DFT results

- hexagonal ordered Ba0.25Ca0.75Te (P6_3/mmc, #194), temp. 600 K: r2SCAN+rVV10 lattice thermal conductivity (a) 1.6 W/(m K), lattice thermal conductivity (b) 1.6 W/(m K), lattice thermal conductivity (c) 1.7 W/(m K)
- Ba3InRhO6 (R-3c), at 600 K: r2SCAN meta-GGA lattice thermal conductivity 3.0 W/(m K), isotopically pure lattice thermal conductivity 3.0 W/(m K), lattice thermal conductivity in 100 nm grains 2.4 W/(m K), lattice thermal diffusivity 1.2 mm²/s, isochoric heat capacity 2.51 MJ/(m³ K), heat capacity weighted anharmonic linewidth percent of frequency 4.2
- NbS4 (C2/c), at 300 K: r2SCAN+rVV10 lattice thermal conductivity (a) 12 W/(m K), lattice thermal conductivity (b) 1.0 W/(m K), lattice thermal conductivity (c) 1.4 W/(m K)
- rhombohedral CoGeF6 (R-3, #148), temp. 600 K: r2SCAN+U lattice thermal conductivity 3.1 W/(m K), isotopically pure lattice thermal conductivity 3.1 W/(m K), lattice thermal conductivity in 100 nm grains 2.7 W/(m K), lattice thermal diffusivity 0.95 mm²/s, isochoric heat capacity 3.28 MJ/(m³ K), heat capacity weighted anharmonic linewidth percent of frequency 5.8
- MgZnTe2 (Pna21), at 300 K: r2SCAN+rVV10 lattice thermal conductivity (a) 9.1 W/(m K), lattice thermal conductivity (b) 9.3 W/(m K), lattice thermal conductivity (c) 11 W/(m K)
- K2TeS3 (P21/c), at 300 K: r2SCAN+rVV10 lattice thermal conductivity (a) 1.1 W/(m K), lattice thermal conductivity (b) 0.59 W/(m K), lattice thermal conductivity (c) 0.84 W/(m K)
- cubic ordered In0.75Al1.25O3 (Ia-3d, #230), temp. 300 K: r2SCAN meta-GGA lattice thermal conductivity 3.4 W/(m K), isotopically pure lattice thermal conductivity 3.6 W/(m K), lattice thermal conductivity in 100 nm grains 2.8 W/(m K), lattice thermal diffusivity 1.2 mm²/s, isochoric heat capacity 2.81 MJ/(m³ K), heat capacity weighted anharmonic linewidth percent of frequency 3.2
- orthorhombic Cu2HgSnTe2S2 (Fmm2, #42), temp. 300 K: r2SCAN+rVV10 lattice thermal conductivity 1.0 W/(m K), isotopically pure lattice thermal conductivity 1.0 W/(m K), lattice thermal conductivity in 100 nm grains 0.76 W/(m K), lattice thermal diffusivity 0.66 mm²/s, isochoric heat capacity 1.56 MJ/(m³ K), heat capacity weighted anharmonic linewidth percent of frequency 4.6
- rhombohedral InSbSe2 (R-3m, #166), temp. 300 K: r2SCAN+rVV10 (remark: metallic, and in good metals electrons carry most of the heat; the lattice part leaves out scattering by electrons, so may be too high) lattice thermal conductivity (a) 1.2 W/(m K), lattice thermal conductivity (b) 1.2 W/(m K), lattice thermal conductivity (c) 0.93 W/(m K)
- monoclinic potassium chromium tin sulfide (KCrSnS4) (Pm, #6), temp. 300 K: r2SCAN meta-GGA lattice thermal conductivity (a) 4.0 W/(m K), lattice thermal conductivity (b) 5.2 W/(m K), lattice thermal conductivity (c) 1.2 W/(m K)
- double perovskite Sr2LuNbO6, temp. 300 K: r2SCAN meta-GGA lattice thermal conductivity (a) 3.0 W/(m K), lattice thermal conductivity (b) 3.0 W/(m K), lattice thermal conductivity (c) 3.0 W/(m K)
- orthorhombic magnesium iron chromium oxide (MgFeCrO4) (Imma, #74), temp. 600 K: r2SCAN+U lattice thermal conductivity 14 W/(m K), isotopically pure lattice thermal conductivity 14 W/(m K), lattice thermal conductivity in 100 nm grains 7.9 W/(m K), lattice thermal diffusivity 3.8 mm²/s, isochoric heat capacity 3.59 MJ/(m³ K), heat capacity weighted anharmonic linewidth percent of frequency 2.1
- monoclinic SbAsP2 (Cm, #8), temp. 300 K: r2SCAN+rVV10 lattice thermal conductivity (a) 2.6 W/(m K), lattice thermal conductivity (b) 23 W/(m K), lattice thermal conductivity (c) 5.3 W/(m K)
- orthorhombic magnesium tetraboride (Pnma, #62), temp. 600 K: r2SCAN meta-GGA lattice thermal conductivity 7.1 W/(m K), isotopically pure lattice thermal conductivity 7.5 W/(m K), lattice thermal conductivity in 100 nm grains 5.9 W/(m K), lattice thermal diffusivity 1.8 mm²/s, isochoric heat capacity 3.87 MJ/(m³ K), heat capacity weighted anharmonic linewidth percent of frequency 2.3
- tetragonal copper magnesium gallium sulfide (CuMg2GaS4) (I-42m, #121), temp. 300 K: r2SCAN meta-GGA lattice thermal conductivity (a) 6.8 W/(m K), lattice thermal conductivity (b) 6.8 W/(m K), lattice thermal conductivity (c) 5.8 W/(m K)
- AlB2-type zirconium diboride, temp. 600 K: r2SCAN meta-GGA (remark: metallic, and in good metals electrons carry most of the heat; by r2SCAN, their part is 140 W/(m K) at 300 K; the lattice part leaves out scattering by electrons, so may be too high) lattice thermal conductivity (a) 41 W/(m K), lattice thermal conductivity (b) 41 W/(m K), lattice thermal conductivity (c) 33 W/(m K)
- rhombohedral manganese iron niobium oxide (Mn2FeNbO6) (R3, #146), temp. 600 K: r2SCAN+U lattice thermal conductivity 2.8 W/(m K), isotopically pure lattice thermal conductivity 2.8 W/(m K), lattice thermal conductivity in 100 nm grains 2.4 W/(m K), lattice thermal diffusivity 0.80 mm²/s, isochoric heat capacity 3.48 MJ/(m³ K), heat capacity weighted anharmonic linewidth percent of frequency 6.9
- orthorhombic calcium indium selenide (CaIn2Se4) (Cccm, #66), temp. 600 K: r2SCAN+rVV10 lattice thermal conductivity (a) 1.0 W/(m K), lattice thermal conductivity (b) 0.52 W/(m K), lattice thermal conductivity (c) 0.50 W/(m K)
- antiperovskite Sc3InN (Pm-3m), at 600 K: r2SCAN meta-GGA (remark: metallic, and in good metals electrons carry most of the heat; by r2SCAN, their part is 34 W/(m K) at 300 K; the lattice part leaves out scattering by electrons, so may be too high) lattice thermal conductivity 7.5 W/(m K), isotopically pure lattice thermal conductivity 7.5 W/(m K), lattice thermal conductivity in 100 nm grains 5.5 W/(m K), lattice thermal diffusivity 3.3 mm²/s, isochoric heat capacity 2.26 MJ/(m³ K), heat capacity weighted anharmonic linewidth percent of frequency 1.5
- trigonal yttrium dioxymonocyanamide (P-3m1, #164), temp. 300 K: r2SCAN meta-GGA lattice thermal conductivity (a) 11 W/(m K), lattice thermal conductivity (b) 11 W/(m K), lattice thermal conductivity (c) 6.2 W/(m K)
- monoclinic KPr(SeO4)2 (P2_1/c, #14), temp. 300 K: r2SCAN meta-GGA lattice thermal conductivity 1.1 W/(m K), isotopically pure lattice thermal conductivity 1.1 W/(m K), lattice thermal conductivity in 100 nm grains 0.95 W/(m K), lattice thermal diffusivity 0.52 mm²/s, isochoric heat capacity 2.07 MJ/(m³ K), heat capacity weighted anharmonic linewidth percent of frequency 3.4
- Hg2GeO4 (Fddd), at 600 K: r2SCAN+rVV10 lattice thermal conductivity 1.6 W/(m K), isotopically pure lattice thermal conductivity 1.6 W/(m K), lattice thermal conductivity in 100 nm grains 1.4 W/(m K), lattice thermal diffusivity 0.58 mm²/s, isochoric heat capacity 2.70 MJ/(m³ K), heat capacity weighted anharmonic linewidth percent of frequency 7.8
- Sr5Si2P6 (Pbam), at 300 K: r2SCAN+rVV10 lattice thermal conductivity (a) 2.4 W/(m K), lattice thermal conductivity (b) 2.2 W/(m K), lattice thermal conductivity (c) 5.4 W/(m K)
- hexagonal yttrium nickel aluminum sulfide (Y3NiAlS7) (P6_3, #173), temp. 300 K: r2SCAN meta-GGA lattice thermal conductivity 2.0 W/(m K), isotopically pure lattice thermal conductivity 2.0 W/(m K), lattice thermal conductivity in 100 nm grains 1.4 W/(m K), lattice thermal diffusivity 1.1 mm²/s, isochoric heat capacity 1.83 MJ/(m³ K), heat capacity weighted anharmonic linewidth percent of frequency 2.0
- tetragonal ordered Zr0.5Ti0.5N (P4/mmm, #123), temp. 600 K: r2SCAN meta-GGA (remark: metallic, and in good metals electrons carry most of the heat; by r2SCAN, their part is 29 W/(m K) at 300 K; the lattice part leaves out scattering by electrons, so may be too high) lattice thermal conductivity 10 W/(m K), isotopically pure lattice thermal conductivity 10 W/(m K), lattice thermal conductivity in 100 nm grains 6.8 W/(m K), lattice thermal diffusivity 2.8 mm²/s, isochoric heat capacity 3.54 MJ/(m³ K), heat capacity weighted anharmonic linewidth percent of frequency 4.2
- rhombohedral ordered BaTe0.5S0.5 (R-3m, #166), temp. 600 K: r2SCAN+rVV10 lattice thermal conductivity 1.7 W/(m K), isotopically pure lattice thermal conductivity 1.7 W/(m K), lattice thermal conductivity in 100 nm grains 1.3 W/(m K), lattice thermal diffusivity 1.5 mm²/s, isochoric heat capacity 1.10 MJ/(m³ K), heat capacity weighted anharmonic linewidth percent of frequency 4.7
- orthorhombic CaGe2O5, temp. 300 K: r2SCAN meta-GGA lattice thermal conductivity 10 W/(m K), isotopically pure lattice thermal conductivity 11 W/(m K), lattice thermal conductivity in 100 nm grains 6.2 W/(m K), lattice thermal diffusivity 3.8 mm²/s, isochoric heat capacity 2.75 MJ/(m³ K), heat capacity weighted anharmonic linewidth percent of frequency 1.3
- monoclinic praseodymium metaborate (C2/c, #15), temp. 300 K: r2SCAN meta-GGA lattice thermal conductivity 6.1 W/(m K), isotopically pure lattice thermal conductivity 6.2 W/(m K), lattice thermal conductivity in 100 nm grains 4.8 W/(m K), lattice thermal diffusivity 2.7 mm²/s, isochoric heat capacity 2.29 MJ/(m³ K), heat capacity weighted anharmonic linewidth percent of frequency 1.5
- orthorhombic zinc vanadium oxide (ZnVO3) (Cmcm, #63), temp. 300 K: r2SCAN+U lattice thermal conductivity 6.6 W/(m K), isotopically pure lattice thermal conductivity 6.7 W/(m K), lattice thermal conductivity in 100 nm grains 4.5 W/(m K), lattice thermal diffusivity 3.0 mm²/s, isochoric heat capacity 2.24 MJ/(m³ K), heat capacity weighted anharmonic linewidth percent of frequency 3.9
- orthorhombic Mg2TiSiN4 (Pmn2_1, #31), temp. 300 K: r2SCAN meta-GGA lattice thermal conductivity 50 W/(m K), isotopically pure lattice thermal conductivity 53 W/(m K), lattice thermal conductivity in 100 nm grains 22 W/(m K), lattice thermal diffusivity 21 mm²/s, isochoric heat capacity 2.37 MJ/(m³ K), heat capacity weighted anharmonic linewidth percent of frequency 0.46
- orthorhombic ordered Ga0.2Al0.8Sb (Imm2, #44), temp. 600 K: r2SCAN+rVV10 lattice thermal conductivity 16 W/(m K), isotopically pure lattice thermal conductivity 16 W/(m K), lattice thermal conductivity in 100 nm grains 5.7 W/(m K), lattice thermal diffusivity 11 mm²/s, isochoric heat capacity 1.40 MJ/(m³ K), heat capacity weighted anharmonic linewidth percent of frequency 0.99
- SrAl2Sb2 (R-3m), at 600 K: r2SCAN+rVV10 lattice thermal conductivity 4.6 W/(m K), isotopically pure lattice thermal conductivity 4.6 W/(m K), lattice thermal conductivity in 100 nm grains 3.5 W/(m K), lattice thermal diffusivity 3.3 mm²/s, isochoric heat capacity 1.37 MJ/(m³ K), heat capacity weighted anharmonic linewidth percent of frequency 1.8